formula  space group  method  result
Hg2Mn3O8  C2/m  r2SCAN+U  electron density of states mass 2.2 m_e; effective density of conduction states at 300 K 8.3e+19 per cm³; distance to the next conduction band of its spin 0.14 eV; hole mass 5.5 m_e; hole density of states mass 7.7 m_e; effective density of valence states at 300 K 5.4e+20 per cm³
RbBr2Cl  R3m, no. 160  r2SCAN+rVV10  electron density of states mass 2.9 m_e; effective density of conduction states at 300 K 1.2e+20 per cm³; distance to the next conduction band 3.66 eV; hole mass 2.2 m_e; hole density of states mass 6.2 m_e; effective density of valence states at 300 K 3.9e+20 per cm³
SrCu3Sn4O12  Im-3  r²SCAN  electron density of states mass 3.2 m_e; effective density of conduction states at 300 K 1.4e+20 per cm³; distance to the next conduction band of its spin 0.00 eV; distance to the conduction bottom of the other spin 0.05 eV; hole mass 6.1 m_e; hole density of states mass 7.6 m_e
K3La2HoTe6  C2/m, no. 12  r2SCAN+rVV10  electron density of states mass 1.4 m_e; effective density of conduction states at 300 K 4.3e+19 per cm³; distance to the next conduction band 0.14 eV; hole mass 0.71 m_e; hole density of states mass 1.2 m_e; effective density of valence states at 300 K 3.4e+19 per cm³
ordered Ga0.25Al0.75P  P-43m, no. 215  r²SCAN  electron density of states mass 1.3 m_e; effective density of conduction states at 300 K 3.7e+19 per cm³; distance to the next conduction band 0.00 eV; hole mass 0.56 m_e; hole density of states mass 2.2 m_e; effective density of valence states at 300 K 8.2e+19 per cm³
RaSr4Se5  C2/m, no. 12  r2SCAN+rVV10  electron density of states mass 0.85 m_e; effective density of conduction states at 300 K 2e+19 per cm³; distance to the next conduction band 1.03 eV; hole mass 0.88 m_e; hole density of states mass 1.7 m_e; effective density of valence states at 300 K 5.4e+19 per cm³
ErYCu2O2S2  P4mm  r²SCAN  electron density of states mass 0.36 m_e; effective density of conduction states at 300 K 5.5e+18 per cm³; distance to the next conduction band 0.54 eV; hole mass 1.2 m_e; hole density of states mass 2.8 m_e; effective density of valence states at 300 K 1.2e+20 per cm³
Na4V2O7  C2/m, no. 12  r²SCAN  electron density of states mass 6.6 m_e; effective density of conduction states at 300 K 4.3e+20 per cm³; distance to the next conduction band 0.07 eV; hole mass 4.2 m_e; hole density of states mass 5.4 m_e; effective density of valence states at 300 K 3.2e+20 per cm³
C11H17NO4  Cc, no. 9  r2SCAN+rVV10  electron density of states mass 10 m_e; effective density of conduction states at 300 K 8.1e+20 per cm³; distance to the next conduction band 0.00 eV; hole mass 7.4 m_e; hole density of states mass 7.4 m_e; effective density of valence states at 300 K 5e+20 per cm³
Sr2H3Cl  P-3m1  r²SCAN  electron density of states mass 1.3 m_e; effective density of conduction states at 300 K 3.7e+19 per cm³; distance to the next conduction band 0.63 eV; hole mass 0.40 m_e; hole density of states mass 0.59 m_e; effective density of valence states at 300 K 1.1e+19 per cm³
AcBiOSe2  P4/nmm, no. 129  r2SCAN+rVV10  electron density of states mass 0.98 m_e; effective density of conduction states at 300 K 2.4e+19 per cm³; distance to the next conduction band 0.00 eV; hole mass 1.5 m_e; hole density of states mass 3.2 m_e; effective density of valence states at 300 K 1.4e+20 per cm³
Cs2RbSrF5  Immm, no. 71  r²SCAN  electron density of states mass 0.52 m_e; effective density of conduction states at 300 K 9.4e+18 per cm³; distance to the next conduction band 1.06 eV; hole mass 12 m_e; hole density of states mass 24 m_e; effective density of valence states at 300 K 3e+21 per cm³
Tl2PaI2Cl4  C2/m, no. 12  r2SCAN+rVV10  electron density of states mass 9.3 m_e; effective density of conduction states at 300 K 7.1e+20 per cm³; distance to the next conduction band of its spin 0.04 eV; distance to the conduction bottom of the other spin 0.43 eV; hole density of states mass 16 m_e; effective density of valence states at 300 K 1.6e+21 per cm³
Rb2NaInP2  Ibam, no. 72  r2SCAN+rVV10  electron density of states mass 0.19 m_e; effective density of conduction states at 300 K 2.1e+18 per cm³; distance to the next conduction band 0.39 eV; hole mass 1.3 m_e; hole density of states mass 1.9 m_e; effective density of valence states at 300 K 6.5e+19 per cm³
AgHgF3  R3c  r²SCAN  electron density of states mass 0.41 m_e; effective density of conduction states at 300 K 6.6e+18 per cm³; distance to the next conduction band 3.77 eV; hole mass 8.3 m_e; hole density of states mass 15 m_e; effective density of valence states at 300 K 1.4e+21 per cm³
SrLaMnFeO6  Pmma  r2SCAN+U  electron density of states mass 1.9 m_e; effective density of conduction states at 300 K 6.7e+19 per cm³; distance to the next conduction band of its spin 0.16 eV; hole mass 1.2 m_e; hole density of states mass 2.0 m_e; effective density of valence states at 300 K 7.2e+19 per cm³
ScAlO3  P2_1/m, no. 11  r²SCAN  electron density of states mass 4.3 m_e; effective density of conduction states at 300 K 2.2e+20 per cm³; distance to the next conduction band 0.10 eV; hole mass 2.9 m_e; hole density of states mass 7.4 m_e; effective density of valence states at 300 K 5e+20 per cm³
NH4CsF2  Pnma, no. 62  r²SCAN  electron density of states mass 0.52 m_e; effective density of conduction states at 300 K 9.4e+18 per cm³; distance to the next conduction band 0.65 eV; hole mass 9.7 m_e; hole density of states mass 12 m_e; effective density of valence states at 300 K 1e+21 per cm³
NaMgMoF6  P-31c, no. 163  r2SCAN+U  electron density of states mass 1.5 m_e; effective density of conduction states at 300 K 4.7e+19 per cm³; distance to the next conduction band of its spin 0.02 eV; distance to the conduction bottom of the other spin 0.00 eV; hole density of states mass 36 m_e; effective density of valence states at 300 K 5.4e+21 per cm³
C18H18N2  P-1, no. 2  r2SCAN+rVV10  electron density of states mass 11 m_e; effective density of conduction states at 300 K 9.6e+20 per cm³; distance to the next conduction band 0.21 eV; hole mass 1.4 m_e; hole density of states mass 1.8 m_e; effective density of valence states at 300 K 6.3e+19 per cm³
CsKCoBr4  P21/m  r2SCAN+U+rVV10  electron density of states mass 16 m_e; effective density of conduction states at 300 K 1.6e+21 per cm³; distance to the next conduction band of its spin 0.03 eV; hole mass 4.3 m_e; hole density of states mass 6.2 m_e; effective density of valence states at 300 K 3.8e+20 per cm³
RbInH2  Cmcm  r²SCAN  electron density of states mass 0.30 m_e; effective density of conduction states at 300 K 4e+18 per cm³; distance to the next conduction band 0.64 eV; hole mass 0.27 m_e; hole density of states mass 2.2 m_e; effective density of valence states at 300 K 8.4e+19 per cm³
K2NaUBr6  P2_1/c, no. 14  r2SCAN+U  electron density of states mass 15 m_e; effective density of conduction states at 300 K 1.5e+21 per cm³; distance to the next conduction band of its spin 0.00 eV; distance to the conduction bottom of the other spin 0.22 eV; hole density of states mass 25 m_e; effective density of valence states at 300 K 3.2e+21 per cm³
La2ZrO5  Pnma  r²SCAN  electron density of states mass 4.4 m_e; effective density of conduction states at 300 K 2.3e+20 per cm³; distance to the next conduction band 0.00 eV; hole mass 3.9 m_e; hole density of states mass 4.8 m_e; effective density of valence states at 300 K 2.6e+20 per cm³
Rb2Cd(CO3)2  R-3m  r²SCAN  electron density of states mass 0.68 m_e; effective density of conduction states at 300 K 1.4e+19 per cm³; distance to the next conduction band 1.95 eV; hole mass 2.6 m_e; hole density of states mass 3.5 m_e; effective density of valence states at 300 K 1.7e+20 per cm³
EuGaTeO6  P-31c, no. 163  r²SCAN  electron density of states mass 11 m_e; effective density of conduction states at 300 K 9.7e+20 per cm³; distance to the next conduction band of its spin 0.00 eV; distance to the conduction bottom of the other spin 3.34 eV; hole mass 4.6 m_e; hole density of states mass 5.2 m_e
ScSb3S6  P21/m  r2SCAN+rVV10  electron density of states mass 1.1 m_e; effective density of conduction states at 300 K 3e+19 per cm³; distance to the next conduction band 0.34 eV; hole mass 0.98 m_e; hole density of states mass 1.5 m_e; effective density of valence states at 300 K 4.5e+19 per cm³
CdAl4P4Se  R3m, no. 160  r²SCAN  electron density of states mass 0.87 m_e; effective density of conduction states at 300 K 2e+19 per cm³; distance to the next conduction band 0.50 eV; hole mass 1.2 m_e; hole density of states mass 2.2 m_e; effective density of valence states at 300 K 8.2e+19 per cm³
Cs3Tb2DyS6  C2/m, no. 12  r2SCAN+rVV10  electron density of states mass 1.2 m_e; effective density of conduction states at 300 K 3.1e+19 per cm³; distance to the next conduction band 0.58 eV; hole mass 0.98 m_e; hole density of states mass 1.9 m_e; effective density of valence states at 300 K 6.4e+19 per cm³
LiMgVF6  P4_2nm, no. 102  r2SCAN+U  electron density of states mass 30 m_e; effective density of conduction states at 300 K 4.1e+21 per cm³; distance to the next conduction band of its spin 0.00 eV; distance to the conduction bottom of the other spin 1.26 eV; hole mass 18 m_e; hole density of states mass 12 m_e
K2Cd2Ge2O7  P-31m, no. 162  r²SCAN  electron density of states mass 0.32 m_e; effective density of conduction states at 300 K 4.5e+18 per cm³; distance to the next conduction band 3.32 eV; hole mass 2.5 m_e; hole density of states mass 4.7 m_e; effective density of valence states at 300 K 2.5e+20 per cm³
NaLi2MnH6  R3, no. 146  r²SCAN  electron density of states mass 3.4 m_e; effective density of conduction states at 300 K 1.6e+20 per cm³; distance to the next conduction band of its spin 0.19 eV; distance to the conduction bottom of the other spin 0.42 eV; hole mass 6.0 m_e; hole density of states mass 4.2 m_e